First-principles data

At the DFT-r2SCAN level, WRuO4 (Cmmm) (-2.25% biaxial strain parallel to (100)) shows a density of states within about 0.2 eV of the Fermi level of 0.377 states/eV per atom, an energy relative to the unstrained cell of 24.26 meV/atom and a mean in-plane stress, positive in tension of -15.96 GPa.
According to DFT (LDA), HfCoRuSi2 (Cmme) has a density of states within about 0.2 eV of the Fermi level of 0.650 states/eV per atom.
At the DFT-PBEsol level, Ba2MnFeO6 (P4/mmm) shows a density of states within about 0.2 eV of the Fermi level of 0.340 states/eV per atom, a spin polarisation near the Fermi level of 53.19 % and a largest spin moment on one atom of 2.894 μB.
According to WC, Zr2NbO6 (P-3m1) has a density of states within about 0.2 eV of the Fermi level of 0.660 states/eV per atom.